{"compound": "Sc2YC2", "space_group": "No. 164", "method": "optPBE-vdW", "volume per atom [Å3/atom]": 18.2}
{"compound": "NbAlSrBaO6", "space_group": "No. 216", "method": "DFT-LDA", "remark": "doubtful", "m_h* (harmonic average over directions) [m_0]": 1.133}
{"compound": "NaLi5O6", "space_group": "Cm", "method": "PBEsol+D3", "m_e* [m_0]": 1.39}
{"compound": "SnAg2Ni2Sb", "space_group": "No. 99", "method": "r2SCAN meta-GGA", "wavenumber of the lowest-lying optical phonon at the Brillouin zone centre (negative if imaginary) [cm-1]": 65.83}